Simulation summary

SrZn₅Ga₇ [Imm2] | r2SCAN meta-GGA | enthalpy of formation: -0.1 eV atom⁻¹